Calculated properties

- hexagonal Ti5CN4 [P-6m2, hexagonal]: TM (remark: doubtful: it includes the strain energy of another functional's geometry) formation enthalpy -1.2 eV per atom
- cubic FeEu2H6 [Fm-3m, cubic], +1% (001) biaxial strain: N12 largest atomic spin magnetic moment 6.663 Bohr magnetons, E(ε) − E(0) 0.844 meV atom⁻¹, mean in-plane stress σ∥ (positive = tensile) 1.348 GPa